Computed values

Ag1 Mn1 S4 Zr1 in Imma was studied in r2SCAN, where its n(Ag 4d) per atom summed over filled states equals 9.7, its centre of gravity of the occupied Ag 4d states with respect to the top of the valence band equals -3.45 eV, its n(Mn 3d) per atom summed over filled states equals 5.2, its centre of gravity of the occupied Mn 3d states with respect to the top of the valence band equals -3.33 eV, its n(Zr 4d) per atom summed over filled states equals 2.5 and its n(S 3p) per atom summed over filled states equals 4.8.

Within r2SCAN, Al4 La1 in Imma is found to have a n(La 5d) per atom summed over filled states of 2.7, an E$_{F}$-referenced center of mass of the occupied La 5d partial DOS of -2.27 eV, a n(La 4f) per atom summed over filled states of 0.1, an E$_{F}$-referenced center of mass of the occupied La 4f partial DOS of -1.46 eV, a n(Al 3p) per atom summed over filled states of 2.0 and an E$_{F}$-referenced center of mass of the occupied Al 3p partial DOS of -3.37 eV.

Mn1 N4 Sr1 Ta2 in Cmcm was studied in r2SCAN, where its n(Mn 3d) per atom summed over filled states equals 5.5, its E$_{F}$-referenced center of mass of the occupied Mn 3d partial DOS equals -3.26 eV, its n(Ta 5d) per atom summed over filled states equals 3.1, its E$_{F}$-referenced center of mass of the occupied Ta 5d partial DOS equals -4.64 eV, its n(N 2p) per atom summed over filled states equals 4.3 and its E$_{F}$-referenced center of mass of the occupied N 2p partial DOS equals -5.27 eV.

Cu5 Fe1 Sc6 in Immm was studied in r2SCAN, where its n(Sc 3d) per atom summed over filled states equals 2.0, its E$_{F}$-referenced center of mass of the occupied Sc 3d partial DOS equals -1.81 eV, its n(Fe 3d) per atom summed over filled states equals 7.0, its E$_{F}$-referenced center of mass of the occupied Fe 3d partial DOS equals -1.34 eV, its n(Cu 3d) per atom summed over filled states equals 9.7 and its E$_{F}$-referenced center of mass of the occupied Cu 3d partial DOS equals -3.36 eV.

Within r²SCAN+U+rVV10, Cs6 Fe2 O5 in Cm is found to have a n(Cs 5p) per atom summed over filled states of 5.9, a centre of gravity of the occupied Cs 5p states with respect to the top of the valence band of -8.81 eV, a n(Fe 3d) per atom summed over filled states of 6.1, a centre of gravity of the occupied Fe 3d states with respect to the top of the valence band of -3.14 eV, a n(O 2p) per atom summed over filled states of 5.3 and a centre of gravity of the occupied O 2p states with respect to the top of the valence band of -1.88 eV.

Al2 Ge1 Ni5 in I4/mmm was studied in r2SCAN, where its n(Ge 4p) per atom summed over filled states equals 3.1 and its E$_{F}$-referenced center of mass of the occupied Ge 4p partial DOS equals -4.82 eV.

fcc plutonium dihydride was studied in r2SCAN, where its n(Pu 6d) per atom summed over filled states equals 2.0, its E$_{F}$-referenced center of mass of the occupied Pu 6d partial DOS equals -3.48 eV, its n(Pu 5f) per atom summed over filled states equals 5.4, its E$_{F}$-referenced center of mass of the occupied Pu 5f partial DOS equals -1.21 eV, its n(H 1s) per atom summed over filled states equals 1.0 and its E$_{F}$-referenced center of mass of the occupied H 1s partial DOS equals -4.69 eV.

Within r²SCAN+rVV10, C$_{7}$H$_{7}$CeN$_{2}$O$_{8}$ in P-1 is found to have a n(O 2p) per atom summed over filled states of 4.7, a centre of gravity of the occupied O 2p states with respect to the top of the valence band of -5.85 eV, a n(N 2p) per atom summed over filled states of 3.2, a centre of gravity of the occupied N 2p states with respect to the top of the valence band of -6.22 eV, a n(H 1s) per atom summed over filled states of 0.5 and a centre of gravity of the occupied H 1s states with respect to the top of the valence band of -8.68 eV.